First-principles data

Within HSE06+D3(BJ), indium(II) sulfide (space group P63/mmc) is found to have an electron effective mass of 0.18 electron masses. In experiments on InS (orthorhombic, Pnnm), the electron mass is 0.4 m_e.

Within r2SCAN+D3(BJ), C4H12P10S8 (space group P-1) (external pressure of 2 GPa) is found to have an electron effective mass of 1.25 electron masses.

Sr3NiNb2O9 (space group P-3m1) was studied in r2SCAN-L, where its electron effective mass equals 1.07 electron masses.

dinitrogen monoxide (space group Pnma) (external pressure of 6 GPa) was studied in DFT-LDA (remark: doubtful), where its electron effective mass equals 3.55 electron masses.

Within r²SCAN, La2 Rb1 Se4 Tl1 (space group P-6m2) is found to have an electron effective mass of 0.97 electron masses.

Be3 Cd2 Se5 (space group I-4m2) was studied in HSE, where its electron effective mass equals 0.18 electron masses.

C6H6N2O2Te (space group P-1) (external pressure of 1 GPa) was studied in HSE06+D3(BJ), where its electron effective mass equals 2.07 electron masses.

Within SCAN, La1 Na1 O6 Zr2 (space group P4/mmm) (remark: doubtful) is found to have an electron effective mass of 0.61 electron masses.